Simulation summary

crystal & system & theory & remark & result \\
\hline
Ge (Fd-3m) with Te on 1.56% of the Ge sites (6.8×10²⁰ cm⁻³) & periodic array of neutral dopants, at the undoped r2SCAN lattice, no spin-orbit coupling, conduction band edge taken at L & DFT (r2SCAN) & not checked against measurements & ΔE$_{V}$ on doping (host-core aligned) -0.107 eV; fraction of spectral weight preserved at the valence band edge 97 %; tellurium character of the valence band edge 2.6 %; ΔE$_{CBM}$ (doped minus undoped, host cores aligned) -0.116 eV; Bloch spectral weight of the CB edge 93 %; Te-projected weight of the conduction-band edge 2.6 % \\
heavily doped InGaZnO$_{4}$ (R3m) in which 3.1×10²¹ zirconium atoms per cm³ replace 25% of the gallium atoms & crystalline, separate Ga and Zn layers, periodic dopants (q = 0), undoped r2SCAN cell, w/o SOC & HSE06 on r2SCAN geometries & not checked against measurements & ΔE$_{V}$ on doping (host-core aligned) -0.143 eV; fraction of spectral weight preserved at the valence band edge 93 %; zirconium character of the valence band edge 0.6 %; ΔE$_{CBM}$ (doped minus undoped, host cores aligned) -0.198 eV; Bloch spectral weight of the CB edge 91 %; Zr-projected weight of the conduction-band edge 1.8 % \\
InP:Se (F-43m, N_Se = 6.1×10²⁰ cm⁻³, 3.12% of P sites) & neutral dopants in a periodic supercell, lattice constants fixed at the undoped r2SCAN+rVV10 values, without SOC & HSE06 on r2SCAN geometries & not checked against measurements & ΔE$_{V}$ on doping (host-core aligned) -0.060 eV; fraction of spectral weight preserved at the valence band edge 99 %; selenium character of the valence band edge 1.6 %; ΔE$_{CBM}$ (doped minus undoped, host cores aligned) -0.107 eV; Bloch spectral weight of the CB edge 98 %; Se-projected weight of the conduction-band edge 1.7 % \\
SiGe:Sb (F-43m, N_Sb = 3.7×10²⁰ cm⁻³, 1.56% of Ge sites) & ordered alloy, periodic dopants in charge state q = 0, undoped lattice parameters from r2SCAN, w/o SOC & LAK on r2SCAN geometries & not checked against measurements & ΔE$_{V}$ on doping (host-core aligned) -0.023 eV; fraction of spectral weight preserved at the valence band edge 100 %; antimony character of the valence band edge 1.0 %; ΔE$_{CBM}$ (doped minus undoped, host cores aligned) -0.035 eV; Bloch spectral weight of the CB edge 99 %; Sb-projected weight of the conduction-band edge 2.9 % \\
cubic SiC (3C, F-43m) with 3.7% of the silicon atoms replaced by aluminum (1.8×10²¹ cm⁻³) & neutral dopants arranged periodically, fixed undoped r2SCAN cell, without spin-orbit interaction & TASK on r2SCAN geometries & not checked against measurements & ΔE$_{V}$ on doping (host-core aligned) 0.129 eV; fraction of spectral weight preserved at the valence band edge 88 %; aluminum character of the valence band edge 3.0 %; ΔE$_{CBM}$ (doped minus undoped, host cores aligned) 0.087 eV; Bloch spectral weight of the CB edge 99 %; Al-projected weight of the conduction-band edge 1.6 % \\
SnO2 (P42/mnm) with Zr on 6.25% of the Sn sites (1.7×10²¹ cm⁻³) & periodic array of neutral dopants, at the undoped r2SCAN lattice, no spin-orbit coupling & HSE06 on r2SCAN geometries & not checked against measurements & ΔE$_{V}$ on doping (host-core aligned) 0.005 eV; fraction of spectral weight preserved at the valence band edge 100 %; zirconium character of the valence band edge 0.0 %; ΔE$_{CBM}$ (doped minus undoped, host cores aligned) 0.282 eV; Bloch spectral weight of the CB edge 91 %; Zr-projected weight of the conduction-band edge 0.8 % \\
N-doped 3C-SiC (F-43m, 4.5×10²⁰ cm⁻³, 0.926% of C sites substituted) & neutral dopants arranged periodically, fixed undoped r2SCAN cell, without spin-orbit interaction & LAK on r2SCAN geometries & not checked against measurements & ΔE$_{V}$ on doping (host-core aligned) -0.017 eV; fraction of spectral weight preserved at the valence band edge 98 %; nitrogen character of the valence band edge 0.2 %; ΔE$_{CBM}$ (doped minus undoped, host cores aligned) -0.038 eV; Bloch spectral weight of the CB edge 99 %; N-projected weight of the conduction-band edge 0.5 % \\
P63mc ZnO containing 2.6×10²¹ cm⁻³ of Sb_Zn substitutional defects (6.25% of Zn sites) & periodic array of neutral dopants, at the undoped r2SCAN lattice, site symmetry 1, no spin-orbit coupling & HSE06 on r2SCAN geometries & not checked against measurements; another form is close in energy, and other methods may prefer it; its carriers are neither clearly free nor bound & ΔE$_{V}$ on doping (host-core aligned) -0.027 eV; fraction of spectral weight preserved at the valence band edge 69 %; antimony character of the valence band edge 1.0 % \\
2H-stacked WS$_{2}$ (P63/mmc) in which nitrogen substitutes for 1.56% of the sulfur atoms (impurity density 5.7×10²⁰ cm⁻³) & layered bulk crystal, periodic neutral dopants, pristine r2SCAN+rVV10 cell, no SOC & LAK on r2SCAN+rVV10 geometries & not checked against measurements & ΔE$_{V}$ on doping (host-core aligned) 0.140 eV; fraction of spectral weight preserved at the valence band edge 87 %; nitrogen character of the valence band edge 3.8 %; ΔE$_{CBM}$ (doped minus undoped, host cores aligned) 0.048 eV; Bloch spectral weight of the CB edge 96 %; N-projected weight of the conduction-band edge 0.2 % \\
heavily arsenic-doped germanium (Fd-3m, 3.12% of sites substituted, 1.4×10²¹ cm⁻³) & neutral dopants on a regular lattice, r2SCAN cell of the dopant-free crystal, SOC off, L valley used for the CBM & TASK on r2SCAN geometries & not checked against measurements & ΔE$_{V}$ on doping (host-core aligned) -0.125 eV; fraction of spectral weight preserved at the valence band edge 98 %; arsenic character of the valence band edge 2.7 %; ΔE$_{CBM}$ (doped minus undoped, host cores aligned) -0.161 eV; Bloch spectral weight of the CB edge 98 %; As-projected weight of the conduction-band edge 3.6 % \\
Lu-doped In$_{2}$O$_{3}$ (Ia-3, 6.25% of In sites substituted, 1.9×10²¹ cm⁻³) & charge-neutral periodic doping, site bonded to 6 oxygen atoms, cell fixed to the undoped r2SCAN lattice, dopant site symmetry 2, no spin-orbit interaction & TASK on r2SCAN geometries & not checked against measurements; another form is close in energy, and other methods may prefer it & ΔE$_{V}$ on doping (host-core aligned) -0.024 eV; fraction of spectral weight preserved at the valence band edge 94 %; lutetium character of the valence band edge 0.2 %; ΔE$_{CBM}$ (doped minus undoped, host cores aligned) 0.179 eV; Bloch spectral weight of the CB edge 97 %; Lu-projected weight of the conduction-band edge 1.7 % \\
β-Ga2O3 (C2/m) with Hf on 4.17% of the Ga sites (1.6×10²¹ cm⁻³) & periodic array of neutral dopants, site beside 6 O, at the undoped r2SCAN lattice, site symmetry m, no spin-orbit coupling & TASK on r2SCAN geometries & not checked against measurements & ΔE$_{V}$ on doping (host-core aligned) -0.071 eV; fraction of spectral weight preserved at the valence band edge 94 %; hafnium character of the valence band edge 0.0 %; ΔE$_{CBM}$ (doped minus undoped, host cores aligned) 0.004 eV; Bloch spectral weight of the CB edge 97 %; Hf-projected weight of the conduction-band edge 0.9 % \\
InGaZnO4 (R3m) with Tl on 11.1% of the Ga sites (1.4×10²¹ cm⁻³) & crystal with Ga and Zn in separate layers, periodic array of neutral dopants, at the undoped r2SCAN lattice, no spin-orbit coupling & DFT (r2SCAN) & not checked against measurements & ΔE$_{V}$ on doping (host-core aligned) 0.028 eV; fraction of spectral weight preserved at the valence band edge 96 %; thallium character of the valence band edge 0.1 %; ΔE$_{CBM}$ (doped minus undoped, host cores aligned) -0.163 eV; Bloch spectral weight of the CB edge 96 %; Tl-projected weight of the conduction-band edge 8.1 % \\
In$_{2}$O$_{3}$ (Ia-3) doped with tin to 4.8×10²⁰ cm⁻³ (1.56% of the indium sites) & charge-neutral periodic doping, site bonded to 6 oxygen atoms, cell fixed to the undoped r2SCAN lattice, dopant site symmetry -3, no spin-orbit interaction & TASK on r2SCAN geometries & not checked against measurements; another form is close in energy, and other methods may prefer it & ΔE$_{V}$ on doping (host-core aligned) -0.016 eV; fraction of spectral weight preserved at the valence band edge 96 %; tin character of the valence band edge 0.0 %; ΔE$_{CBM}$ (doped minus undoped, host cores aligned) -0.070 eV; Bloch spectral weight of the CB edge 99 %; Sn-projected weight of the conduction-band edge 1.5 % \\
InAs:Ge (F-43m, N_Ge = 2.8×10²⁰ cm⁻³, 1.56% of As sites) & neutral dopants in a periodic supercell, lattice constants fixed at the undoped r2SCAN+rVV10 values, without SOC & TASK on r2SCAN geometries & not checked against measurements & ΔE$_{V}$ on doping (host-core aligned) 0.082 eV; fraction of spectral weight preserved at the valence band edge 90 %; germanium character of the valence band edge 5.7 %; ΔE$_{CBM}$ (doped minus undoped, host cores aligned) 0.040 eV; Bloch spectral weight of the CB edge 99 %; Ge-projected weight of the conduction-band edge 0.7 % \\
Si-doped GaN (P63mc, 1.39% of N sites substituted, 6.1×10²⁰ cm⁻³) & neutral dopants arranged periodically, fixed undoped r2SCAN cell, without spin-orbit interaction & TASK on r2SCAN geometries & not checked against measurements & ΔE$_{V}$ on doping (host-core aligned) -0.065 eV; fraction of spectral weight preserved at the valence band edge 74 %; silicon character of the valence band edge 0.6 %; energy of the minority-spin valence band edge relative to the majority-spin edge 0.013 eV; ΔE$_{CBM}$ (doped minus undoped, host cores aligned) 0.064 eV; Bloch spectral weight of the CB edge 96 % \\
β-Ga$_{2}$O$_{3}$ (C2/m) with 2.78% Cl occupancy of the O sublattice (N_Cl = 1.6×10²¹ cm⁻³) & neutral dopant in a periodic supercell, site coordinated by 3 Ga (1 tetrahedral), undoped r2SCAN lattice parameters, C$_{s}$ site symmetry, without SOC & LAK on r2SCAN geometries & not checked against measurements & ΔE$_{V}$ on doping (host-core aligned) -0.009 eV; fraction of spectral weight preserved at the valence band edge 93 %; chlorine character of the valence band edge 2.2 %; ΔE$_{CBM}$ (doped minus undoped, host cores aligned) 0.005 eV; Bloch spectral weight of the CB edge 97 %; Cl-projected weight of the conduction-band edge 1.1 % \\
P63mc ZnO containing 1.2×10²¹ cm⁻³ of Sc_Zn substitutional defects (2.78% of Zn sites) & neutral dopants arranged periodically, fixed undoped r2SCAN cell, without spin-orbit interaction & DFT (r2SCAN) & not checked against measurements & ΔE$_{V}$ on doping (host-core aligned) -0.027 eV; fraction of spectral weight preserved at the valence band edge 89 %; scandium character of the valence band edge 0.2 %; ΔE$_{CBM}$ (doped minus undoped, host cores aligned) 0.016 eV; Bloch spectral weight of the CB edge 99 %; Sc-projected weight of the conduction-band edge 1.1 % \\
InGaZnO4 (R3m) with W on 11.1% of the Zn sites (1.4×10²¹ cm⁻³) & crystal with Ga and Zn in separate layers, periodic array of neutral dopants, at the undoped r2SCAN lattice, site symmetry m, no spin-orbit coupling & DFT (r2SCAN) & not checked against measurements & ΔE$_{V}$ on doping (host-core aligned) -0.210 eV; fraction of spectral weight preserved at the valence band edge 60 %; tungsten character of the valence band edge 0.3 %; energy of the minority-spin valence band edge relative to the majority-spin edge 0.005 eV; ΔE$_{CBM}$ (doped minus undoped, host cores aligned) -0.083 eV; Bloch spectral weight of the CB edge 99 % \\
heavily doped InGaZnO$_{4}$ (R3m) in which 1.4×10²¹ silicon atoms per cm³ replace 11.1% of the zinc atoms & crystalline, separate Ga and Zn layers, periodic dopants (q = 0), undoped r2SCAN cell, w/o SOC & LAK on r2SCAN geometries & not checked against measurements & ΔE$_{V}$ on doping (host-core aligned) -0.149 eV; fraction of spectral weight preserved at the valence band edge 64 %; silicon character of the valence band edge 0.1 %; ΔE$_{CBM}$ (doped minus undoped, host cores aligned) -0.107 eV; Bloch spectral weight of the CB edge 98 %; Si-projected weight of the conduction-band edge 0.7 % \\
2H-stacked WS$_{2}$ (P63/mmc) in which tantalum substitutes for 3.12% of the tungsten atoms (impurity density 5.7×10²⁰ cm⁻³) & layered bulk crystal, periodic neutral dopants, pristine r2SCAN+rVV10 cell, no SOC & r2SCAN on r2SCAN+rVV10 geometries & not checked against measurements & ΔE$_{V}$ on doping (host-core aligned) 0.065 eV; fraction of spectral weight preserved at the valence band edge 97 %; tantalum character of the valence band edge 2.7 %; ΔE$_{CBM}$ (doped minus undoped, host cores aligned) 0.029 eV; Bloch spectral weight of the CB edge 98 %; Ta-projected weight of the conduction-band edge 0.5 % \\
2H-stacked MoS$_{2}$ (P63/mmc) in which vanadium substitutes for 4.17% of the molybdenum atoms (impurity density 7.7×10²⁰ cm⁻³) & layered bulk crystal, periodic neutral dopants, pristine r2SCAN+rVV10 cell, no SOC & LAK on r2SCAN+rVV10 geometries & not checked against measurements & ΔE$_{V}$ on doping (host-core aligned) 0.093 eV; fraction of spectral weight preserved at the valence band edge 96 %; vanadium character of the valence band edge 5.5 %; ΔE$_{CBM}$ (doped minus undoped, host cores aligned) 0.040 eV; Bloch spectral weight of the CB edge 98 %; V-projected weight of the conduction-band edge 0.9 % \\
Ge (Fd-3m) doped with 0.781 at.% substitutional Si (3.4×10²⁰ cm⁻³) & neutral dopants on a regular lattice, r2SCAN cell of the dopant-free crystal, SOC off, L valley used for the CBM & LAK on r2SCAN geometries & not checked against measurements & ΔE$_{V}$ on doping (host-core aligned) -0.005 eV; fraction of spectral weight preserved at the valence band edge 100 %; silicon character of the valence band edge 0.5 %; ΔE$_{CBM}$ (doped minus undoped, host cores aligned) 0.001 eV; Bloch spectral weight of the CB edge 100 %; Si-projected weight of the conduction-band edge 0.4 % \\
F-43m phase of GaAs with Se-for-As substitution at 6.25% of the As positions (doping level 1.4×10²¹ cm⁻³) & neutral dopants arranged periodically, fixed undoped r2SCAN cell, without spin-orbit interaction & LAK on r2SCAN geometries & not checked against measurements & ΔE$_{V}$ on doping (host-core aligned) -0.135 eV; fraction of spectral weight preserved at the valence band edge 97 %; selenium character of the valence band edge 3.2 %; ΔE$_{CBM}$ (doped minus undoped, host cores aligned) -0.189 eV; Bloch spectral weight of the CB edge 96 %; Se-projected weight of the conduction-band edge 3.7 % \\